Q: What does PET-OMat-S (machine-learned potential) give for the point defect Te_Ag× in potassium silver telluride KAgTe (P4/nmm) (24-atom supercell, referenced to the pure elements)?
A: The formation energy is 1.35 eV.

Q: What does DFT-PBEsol give for the point defect Oᵢ× in tetragonal BaTiO₃ (P4mm) (30-atom supercell, referenced to the pure elements)?
A: The formation energy is 1.65 eV.

Task: estimate the DFT-r2SCAN result for a neutral In vacancy (site 2 of 3) in In3Al2As4Sb (Cm) (30-atom cell, from the pure elements) (remark: doubtful: it includes the strain energy of another functional's geometry).
Answer: formation energy 3.15 eV

Task: estimate the DFT-PBE result for the point defect Hᵢ× in LaCuOTe (P4/nmm) (32-atom supercell, referenced to the pure elements).
Answer: formation energy 1.34 eV

Task: estimate the DFT-PBEsol result for the point defect Si_Ge× in Ge₃Si₃N₈ (P6̄) (42-atom supercell, referenced to the pure elements).
Answer: formation energy -2.47 eV

Task: estimate the PET-OMAD-S (machine-learned potential) result for the point defect V_Ru× in hafnium titanium ruthenium nitride HfTiRuN₃ (P3m1) (24-atom supercell, referenced to the pure elements).
Answer: formation energy -1.69 eV

Task: estimate the PET-OMat-S+D3(BJ) (machine-learned potential) result for the point defect V_P× (next to 2 P) in mercury phosphide HgP₄ (P2₁/c) (P-rich limit, 40-atom supercell) (remark: doubtful: it relaxed to a cell whose proportions differ from the given one's by over 8%).
Answer: formation energy 0.70 eV

Task: estimate the PET-OMat-S (machine-learned potential) result for the point defect V_Sc× in scandium indium nitride ScInN₂ (C2/m) (32-atom supercell, referenced to the pure elements).
Answer: formation energy 8.24 eV

Task: estimate the DFT (LDA) result for the point defect Se_Sb× in a sheet of InSbSe₃ (20-atom supercell, referenced to the pure elements) (remark: doubtful: it includes the strain energy of another functional's geometry).
Answer: formation energy 1.11 eV

Task: estimate the DFT-r2SCAN result for a neutral N vacancy in Ba3N (P-31m) (24-atom cell, Ba-rich).
Answer: formation energy 0.56 eV

Q: What does PBE+rVV10L give for the point defect V_Ge× (site 2 of 3) in Si₂CGe (Cm) (24-atom supercell, referenced to the pure elements) (remark: doubtful: it includes the strain energy of another functional's geometry)?
A: The formation energy is 0.14 eV.

Q: What does SevenNet-l3i5 (machine-learned potential) give for the point defect Oᵢ× in Pd-Au compound PdAu (R3̄m) (+0.8% biaxial strain in the (0001) plane (cubic {111}), 32-atom supercell, Au-rich conditions)?
A: The formation energy is 0.50 eV.

Q: What does PET-OMat-S+D3(BJ) (machine-learned potential) give for the point defect V_Se× in scheelite-type CaSeO₄ (24-atom supercell, referenced to the pure elements)?
A: The formation energy is 6.16 eV.

Q: What does DFT-PBEsol give for the point defect V_Sb× in zinc blende GaSb (Ga-rich limit, 32-atom supercell) (remark: doubtful)?
A: The formation energy is 2.44 eV.

Q: What does DFT (LDA) give for a neutral Pt-on-Ti antisite (site 1 of 2) in Ti2Pt2SiGe (P-4m2) (24-atom cell, from the pure elements)?
A: The formation energy is 3.99 eV.

Q: What does r2SCAN+rVV10 give for a neutral Ge vacancy in wurtzite SiGe (P63mc) (36-atom cell, Ge-rich) (remark: doubtful: it includes the strain energy of another functional's geometry)?
A: The formation energy is 3.71 eV.